Computed values

Neutral V_Mg in Mg3Zn4O7 [R3, No. 146] (28-atom cell) was studied in mTASK, where its net μ_spin per cell equals 2 μB and its maximum atom-resolved spin moment equals 0.330 μB.